## Fe2PoBr8 (space group C2/m)
r2SCAN+U+rVV10 results
me* (DOS): 1.5 m_e
conduction band effective density of states Nc at 300 K: 4.6e+19 cm^-3
CB1–CB2 separation within the CBM spin channel: 0.32 eV
hole effective mass mp*: 3.0 m_e
valence-band density-of-states effective mass: 4.4 m_e
valence band effective density of states Nv at 300 K: 2.3e+20 cm^-3

## MnSrTlBr5 (space group C2/c)
r2SCAN+U+rVV10 results
me* (DOS): 2.9 m_e
conduction band effective density of states Nc at 300 K: 1.2e+20 cm^-3
CB1–CB2 separation within the CBM spin channel: 0.10 eV
hole effective mass mp*: 8.0 m_e
valence-band density-of-states effective mass: 7.9 m_e
valence band effective density of states Nv at 300 K: 5.6e+20 cm^-3

## C18H22Cl4N6O4Pt (space group P-1)
r2SCAN+rVV10 results
me* (DOS): 13 m_e
conduction band effective density of states Nc at 300 K: 1.2e+21 cm^-3
energy distance from the lowest conduction band to the next: 0.00 eV
hole effective mass mp*: 18 m_e
valence-band density-of-states effective mass: 11 m_e
valence band effective density of states Nv at 300 K: 9.2e+20 cm^-3

## TaRb3Po3Se (space group R3m)
r2SCAN+rVV10 results
me* (DOS): 2.0 m_e
conduction band effective density of states Nc at 300 K: 7e+19 cm^-3
energy distance from the lowest conduction band to the next: 0.00 eV
hole effective mass mp*: 0.74 m_e
valence-band density-of-states effective mass: 0.79 m_e
valence band effective density of states Nv at 300 K: 1.7e+19 cm^-3

## Rb2HgF4 (space group I4/mmm)
DFT (r2SCAN) results
me* (DOS): 0.64 m_e
conduction band effective density of states Nc at 300 K: 1.3e+19 cm^-3
energy distance from the lowest conduction band to the next: 3.67 eV
hole effective mass mp*: 0.95 m_e
valence-band density-of-states effective mass: 2.4 m_e
valence band effective density of states Nv at 300 K: 9.5e+19 cm^-3

## KBe2BO3F2 (space group R32)
DFT (r2SCAN) results
me* (DOS): 0.59 m_e
conduction band effective density of states Nc at 300 K: 1.1e+19 cm^-3
energy distance from the lowest conduction band to the next: 1.85 eV
hole effective mass mp*: 3.5 m_e
valence-band density-of-states effective mass: 7.6 m_e
valence band effective density of states Nv at 300 K: 5.2e+20 cm^-3

## ZnH2Se2O6 (space group P21/c)
DFT (r2SCAN) results
me* (DOS): 2.4 m_e
conduction band effective density of states Nc at 300 K: 9.3e+19 cm^-3
energy distance from the lowest conduction band to the next: 0.13 eV
hole effective mass mp*: 5.2 m_e
valence-band density-of-states effective mass: 7.5 m_e
valence band effective density of states Nv at 300 K: 5.2e+20 cm^-3

## CO2Cl2 (space group C2/m)
r2SCAN+rVV10 results
me* (DOS): 12 m_e
conduction band effective density of states Nc at 300 K: 9.8e+20 cm^-3
energy distance from the lowest conduction band to the next: 2.96 eV
hole effective mass mp*: 4.3 m_e
valence-band density-of-states effective mass: 12 m_e
valence band effective density of states Nv at 300 K: 9.9e+20 cm^-3